At the r2SCAN+SOC level, neutral Zn on the Ir site (Zn_Ir) in Zn5Ag2Ir (space group C2/m) (32-atom simulation cell, with respect to the elemental phases) (remark: doubtful: it includes the strain energy of another functional's geometry) shows a defect formation energy of 1.1 eV. At the HSE06 hybrid DFT level, a neutral Pt vacancy in ZrPtPd2 (space group P4/mmm) (32-atom cell, from the pure elements) (remark: doubtful: it includes the strain energy of another functional's geometry) shows a defect formation energy of 3.0 eV. At the DFT (PBEsol) level, a neutral Ga vacancy in GaAlS3 (space group R32) (40-atom cell, from the pure elements) shows a defect formation energy of 4.6 eV. At the DFT-LDA level, a neutral Se-on-Sn antisite (next to 4 S and 2 Se) in a sheet of Sn3S2Se4 (27-atom cell, from the pure elements) (remark: doubtful: it includes the strain energy of another functional's geometry) shows a defect formation energy of 1.7 eV. At the optB86b-vdW level, neutral Y on the Au site (Y_Au) in AuRh3Y2 (space group R-3m) (24-atom simulation cell, with respect to the elemental phases) (remark: doubtful: it includes the strain energy of another functional's geometry) shows a defect formation energy of 1.0 eV. At the TPSS level, neutral Hf on the Ta site (Hf_Ta) in ordered Hf0.5Zr0.5Ta2 (space group F-43m) (24-atom simulation cell, with respect to the elemental phases) (remark: doubtful: it includes the strain energy of another functional's geometry) shows a defect formation energy of 0.5 eV. At the PET-MAD-S 1.6 (machine-learned potential) level, a neutral Cu interstitial (Cu_i) in Hg3Cd3S2Te4 (space group Pm) (24-atom simulation cell, with respect to the elemental phases) shows a defect formation energy of 0.7 eV. At the DFT (PBEsol) level, a neutral Na monovacancy (V_Na) (site 1 of 3) in MnNa2SiSe4 (space group P-4) (32-atom simulation cell, with respect to the elemental phases) shows a defect formation energy of 2.0 eV. At the LAK level, the neutral Tl self-interstitial (Tl_i) in TlYGeBr6 (space group P312) (27-atom simulation cell, with respect to the elemental phases) (remark: doubtful: it includes the strain energy of another functional's geometry) shows a defect formation energy of 1.4 eV. At the PET-MAD-S 1.6 (machine-learned potential) level, a neutral Ta monovacancy (V_Ta) (site 3 of 3) in CrTa5 (space group Cmmm) (24-atom cell, Ta-rich growth conditions) shows a defect formation energy of 2.7 eV. At the PET-OMat-S (machine-learned potential) level, a neutral Sb-on-Pt antisite in Ca2Pt3Sb (space group R-3m) (24-atom cell, from the pure elements) shows a defect formation energy of 1.6 eV. According to SevenNet-0 (machine-learned potential), the neutral O self-interstitial (O_i) in Sr2Sb2O2S3 (space group C2/m) (27-atom simulation cell, with respect to the elemental phases) has a defect formation energy of -1.1 eV. At the r2SCAN-L level, a neutral Ga monovacancy (V_Ga) in GaZr2N (space group R3m) (28-atom simulation cell, with respect to the elemental phases) (remark: doubtful: it includes the strain energy of another functional's geometry) shows a defect formation energy of 2.8 eV. At the OFR2 level, a neutral Cu monovacancy (V_Cu) in Zn3Cu2Hf3 (space group P-62m) (24-atom simulation cell, with respect to the elemental phases) (remark: doubtful: it includes the strain energy of another functional's geometry) shows a defect formation energy of 1.1 eV. According to BLYP, a neutral Si monovacancy (V_Si) (site 1 of 3) in Ru6GeSi5 (space group Pmmm) (24-atom simulation cell, with respect to the elemental phases) (remark: doubtful: it includes the strain energy of another functional's geometry) has a defect formation energy of 0.0 eV. At the DFT-LDA level, neutral Ga on the Sb site (Ga_Sb) (site 6 of 6) in Al3Ga5As2Sb6 (space group Pm) (32-atom simulation cell, with respect to the elemental phases) (remark: doubtful: it includes the strain energy of another functional's geometry) shows a defect formation energy of 1.2 eV. At the r2SCAN+D3(BJ) level, neutral Al on the In site (Al_In) (site 2 of 2) in Al2Ga3In3P8 (space group Pmm2) (64-atom simulation cell, with respect to the elemental phases) shows a defect formation energy of -0.9 eV. At the HSE06 hybrid DFT level, a neutral Ba monovacancy (V_Ba) in Ag4Ba2SbAs3 (space group P-4m2) (30-atom simulation cell, with respect to the elemental phases) (remark: doubtful: it includes the strain energy of another functional's geometry) shows a defect formation energy of 4.5 eV. According to DFT (PBEsol), neutral Zn on the Si site (Zn_Si) (site 1 of 3) in ZnRh3La2Si4 (space group P-4m2) (40-atom simulation cell, with respect to the elemental phases) has a defect formation energy of 1.3 eV. At the HSE06 hybrid DFT level, a neutral Ag-on-Cu antisite in AgCu4Zn8 (space group C2/m) (26-atom cell, from the pure elements) (remark: doubtful: it includes the strain energy of another functional's geometry) shows a defect formation energy of 0.7 eV. At the r2SCAN+rVV10 level, a neutral Au-on-Sc antisite in ScNi2Au (space group P4/mmm) (32-atom cell, from the pure elements) shows a defect formation energy of 2.1 eV. According to optB88-vdW, a neutral In monovacancy (V_In) in In2NbTa2S6 (space group C2) (33-atom simulation cell, with respect to the elemental phases) (remark: doubtful: it includes the strain energy of another functional's geometry) has a defect formation energy of 0.1 eV. At the MACE-MPA-0 (machine-learned potential) level, a neutral Te-on-Zn antisite (site 2 of 4) in Cd2Zn2Se3Te (space group Pm) (32-atom cell, from the pure elements) shows a defect formation energy of 2.6 eV. At the HSE06 hybrid DFT level, a neutral Ga monovacancy (V_Ga) (site 3 of 3) in Ga6InP7 (space group Imm2) (28-atom simulation cell, with respect to the elemental phases) (remark: doubtful: it includes the strain energy of another functional's geometry) shows a defect formation energy of 5.3 eV.